{"formula": "Pd₆AgAlGa", "sg": "Fmm2, orthorhombic", "xc": "optB88-vdW", "remark": "doubtful: it includes the strain energy of another functional's geometry", "mixing enthalpy with respect to Fmmm Pd₆AgAl₂ and Fmmm Pd₆AgGa₂ [meV/atom]": 0.556}